DFT results

- pristine Mo(110) compared with an amorphous Si<sub>3</sub>N<sub>4</sub> surface carrying 4.3 NH<sub>2</sub> and 4.3 NH groups per nm², initial uptake of Mo(CO)6 after the inhibitor methanesulfonic acid (100 Pa; a layer with a one-molecule gap in each cell wherever it stays), precursor gas at 10 Pa: transition-state theory on rev-vdW-DF2//r2SCAN+rVV10 (no better than guessing on published processes) (remark: this method missed its lab check on sticking probabilities; first steps on ideal surfaces, not a film's selectivity; one patch of a glass that a learned potential made; the slab has a lower form; this approach missed its lab check on selectivity; uptake on Mo(110) may be too low; uptake on Si3N4 may be too high) base-10 logarithm of the uptake rate on Mo(110) relative to Si<sub>3</sub>N<sub>4</sub> at 150 °C 0.8, base-10 logarithm of the uptake rate on Mo(110) relative to Si<sub>3</sub>N<sub>4</sub> at 250 °C -0.1, base-10 logarithm of the uptake rate on Mo(110) relative to Si<sub>3</sub>N<sub>4</sub> at 350 °C -0.7